- In-site vacancy near the interface of Al$_2$O$_3$ atop In-terminated InP(001), IF 1, upper cation-terminated (001) InP face against Al$_2$O$_3$, depth 0.2 Å in InP, NN: 3 O, 2 P: HISS (remark: one site in one model; a metastable level in HSE06; not converged with the cell's size; a charge may be bound only by the small cell; the same calculation in HSE06 missed its lab check) Fermi level position above the InP VBM where the stable charge state changes between -2 and -3 1.26 eV
- phosphorus vacancy in the vicinity of the interface between a pseudomorphic In$_{0.5}$Ga$_{0.5}$As layer and InP(001), depth 5.2 Å in InP from interface 1, 4 In nearest neighbours: HSE06 (remark: one site in one model; one charge is only metastable; this method missed its lab check) Fermi level position above the InP VBM where the stable charge state changes between +3 and +1 0.22 eV, E$_{CBM}$(InP) − ε(+3/+1) 1.10 eV, Fermi level position above the In$_{0.5}$Ga$_{0.5}$As VBM where the stable charge state changes between +2 and +1 -0.44 eV, E$_{CBM}$(In$_{0.5}$Ga$_{0.5}$As) − ε(+2/+1) 0.95 eV, Fermi level position above the InP VBM where the stable charge state changes between +2 and +1 0.03 eV, E$_{CBM}$(InP) − ε(+2/+1) 1.30 eV